Calculated properties

Neutral antisite Te on the Bi sublattice (TeBi) in MgBi2Te4 in R-3m, No. 166 (pure-element reservoirs, 28-atom supercell) was studied in SevenNet-0 (machine-learned potential) (remark: doubtful: it includes the strain energy of another functional's geometry), where its ΔE_f equals 0.8 eV.
Sr2MnCu3As4 in P-4m2, No. 115 was studied in TM (remark: not the ground state; doubtful: it includes the strain energy of another functional's geometry), where its ΔE_f equals -0.5 eV per atom.
Within TM, the (100) facet of CoPdP in P4/nmm, No. 129 (d_slab = 7.1 Å) (remark: doubtful: it includes the strain energy of another functional's geometry) is found to have an E_surf of 2.1 J/m^2.
Within PET-OMAD-S (machine-learned potential), CaHf4Zn5 in P4/mmm, No. 123 (remark: without LO-TO splitting) is found to have a highest phonon wavenumber at q = 0 (without LO–TO splitting) of 205 1/cm.
The (100) surface of Zr2AgAl2 in P4/mbm (9.9 Å film) was studied in GGA-PBEsol, where its near-Fermi-level density of states (DOS, window half-width ≈ 0.2 eV) equals 0.792 states/eV per atom.
A neutral Cl interstitial in TlHgInCl6 in P312 (27-atom cell, from the pure elements) was studied in r²SCAN, where its ΔE_f equals 0.7 eV.
Within LDA, the (001) surface of Ba2Si3O8 in P21/c (13.9 Å film) is found to have a conduction band minimum below the vacuum level of 2.3 eV.
Within r²SCAN+SOC, the (010) facet of SrZn2Sn2 in P2_1/m, No. 11 (d_slab = 9.0 Å) is found to have an E_surf of 0.6 J/m^2.
Within r²SCAN+SOC, Cu2TeSe3 in Cc (remark: doubtful: it includes the strain energy of another functional's geometry) is found to have a ΔE_f of -0.1 eV per atom.
Ag2Cr2SnS6 in C2/m was studied in GGA-PBEsol (remark: without LO-TO splitting), where its highest phonon wavenumber at q = 0 (without LO–TO splitting) equals 398 1/cm.
Within HSE, Ti4InGeC2 in P-6m2, No. 187 is found to have a calculated band gap of 0.0 eV.
Within OFR2, ScIrCoB2 in I-4m2 is found to have a near-Fermi-level density of states (DOS, window half-width ≈ 0.4 eV) of 0.463 states/eV per atom.
Within r²SCAN+rVV10, a 2D form of Mn2NiO8 in P-3, No. 147 (2L) is found to have a cleaving energy of 0.3 J/m^2.
Hf substituting for Sc (next to 4 Cu, 7 Ga and 4 Sc) in Sc3Cu2Ga3 in Cmcm (1 in 18) was studied in HSE, where its near-Fermi-level density of states (DOS, window half-width ≈ 0.4 eV) equals 0.421 states/eV per atom.
The (100) surface of NiCu in Pnma (7.0 Å film) was studied in MACE-MPA-0 (machine-learned potential), where its E_surf equals 1.9 J/m^2.
Within GGA-PBEsol, the (10-10) facet of Sc3Pd2Cu in P-3m1, No. 164 (d_slab = 8.0 Å) is found to have an E_surf of 1.5 J/m^2.
Within HSEsol, BaCuBiSe3 in P2_1/m, No. 11 is found to have a calculated band gap of 1.4 eV.
Within HSEsol, Sr incorporated on the Rb sublattice (SrRb) in RbK2Bi in Fm-3m, No. 225 (1 in every 8 substituted) is found to have a calculated width of the largest electronic gap close to E_F of 0.242 eV and a highest spin magnetic moment among all atomic sites of 0.024 μB.
The neutral P vacancy (VP) (site 3 of 6) in ordered In0.5Ga0.5P0.75As0.25 in R3m, No. 160 (pure-element reservoirs, 48-atom supercell) was studied in HSE (remark: doubtful: it includes the strain energy of another functional's geometry), where its ΔE_f equals 3.3 eV.
Within r²SCAN+SOC, the (010) surface of TiTaMo4 in Cmmm (9.5 Å film) is found to have a near-Fermi-level density of states (DOS, window half-width ≈ 0.2 eV) of 1.587 states/eV per atom.
The (110) surface of TiTaMn in I4mm (10.7 Å film) was studied in HSE, where its calculated band gap equals 0.0 eV.
The neutral N vacancy (VN) in Zr3TaC2N2 in R-3m, No. 166 (pure-element reservoirs, 32-atom supercell) was studied in r²SCAN+SOC, where its ΔE_f equals 3.4 eV.
Within LDA, a sheet of Sb2CrS6 in C2/m (1 layer) (remark: doubtful: it includes the strain energy of another functional's geometry) is found to have a ΔE_f of -0.4 eV per atom.
The neutral Pt vacancy (VPt) (site 2 of 2) in YRh2Pt in C2/m, No. 12 (simulation box of 36 atoms) was studied in r²SCAN+SOC, where its near-Fermi-level density of states (DOS, window half-width ≈ 0.4 eV) equals 0.708 states/eV per atom.
Within vdW-DF3-opt1, the (101) surface of Y2ScGe2 in P4/mbm (9.1 Å film) is found to have a near-Fermi-level density of states (DOS, window half-width ≈ 0.2 eV) of 0.894 states/eV per atom.
Within HSE, the neutral P vacancy (VP) (site 3 of 4) in InAl5P4As2 in Pm, No. 6 (simulation box of 24 atoms) is found to have a calculated width of the largest electronic gap close to E_F of 0.812 eV and a calculated energy gap between occupied and unoccupied states of 0.000 eV.
LaHCl2 in Cmcm, No. 63 was studied in rVV10, where its mean atomic volume equals 23 Å3/atom.
Experiment gives bulk Bi2Ti2O7 (Fd-3m) a band gap of 2.9 eV (powder). The (110) surface of Bi2Ti2O7 in C2/m (11.2 Å film) was studied in LDA, where its calculated E_g (direct) equals 2.450 eV.
Within EAM (force field), Ag4Au2Cu in Immm, No. 71 (remark: doubtful: the cell and its end members may not have kept one structure) is found to have an energy relative to the composition-weighted average of Ag6Cu and Au6Cu in their Immm forms of 5.395 meV per atom.
Neutral antisite In on the As sublattice (InAs) (site 3 of 6) in In6GaNAs6 in Cm, No. 8 (pure-element reservoirs, 42-atom supercell) was studied in r²SCAN+D4, where its ΔE_f equals 2.3 eV.
A sheet of SrHI in P4/nmm (1 layer) was studied in MVS, where its calculated E_g (direct) equals 4.863 eV.
Within HSE, SrYGa in P4/nmm, No. 129 is found to have a near-Fermi-level density of states (DOS, window half-width ≈ 0.4 eV) of 0.290 states/eV per atom.